Calculated properties

compound & system & functional & volume [Å³ per atom] \\
\hline
NaCl-type cesium bromide & at 2 GPa & DFT-PBEsol & 41 \\